First-principles data

ωB97M-V/SMD//B3LYP-D4 with 12 explicit outer waters run on [Fe(C2H7O7P2)(H2O)5]⁺ dissolved in water, octahedral, quintet, ligand bound by 1 phosphoryl O, protonated at alcohol O and phosphoryl O ×3; ligand, in any protonation state: 1-hydroxyethane-1,1-diphosphonate finished: summed IAO partial charge of the outer waters = 0.48 e
ωB97M-V/SMD//B3LYP-D4 with 12 explicit outer waters run on [PdI(H2O)3]⁺ dissolved in water, square planar, S = 0 finished: summed IAO partial charge of the outer waters = 0.43 e
ωB97M-V/SMD//B3LYP-D4 with 12 explicit outer waters run on neutral complex [Zr(C7H3NO4)(OH)2(H2O)2] in water, pentagonal bipyramidal, singlet, ligand bound by 2 carboxyl O and 1 ring N; ligand, in any protonation state: dipicolinate finished: summed IAO partial charge of the outer waters = 0.11 e
ωB97M-V/SMD//B3LYP-D4 with 12 explicit outer waters run on aqueous [AsO(C6H4O2)(OH)]²⁻, trigonal pyramidal, singlet, ligand bound by 1 phenolic O; ligand, in any protonation state: catecholate finished: summed IAO partial charge of the outer waters = -0.74 e
ωB97M-V/SMD//B3LYP-D4 with 12 explicit outer waters run on [Pb(C2H3N3)2(H2O)3]2+ in water, roughly square pyramidal, singlet, ligand bound by 2 ring N, protonated at ring N ×2; ligand, in any protonation state: 1,2,4-triazole finished: summed IAO partial charge of the outer waters = 0.25 e
ωB97M-V/SMD//B3LYP-D4 with 12 explicit outer waters run on aqueous species Cu(C10H13N2O8)⁻, octahedral, doublet, ligand bound by 2 amine N and 4 carboxyl O, protonated at carboxyl O; ligand, in any protonation state: ethylenediaminetetraacetate finished: summed IAO partial charge of the outer waters = -0.39 e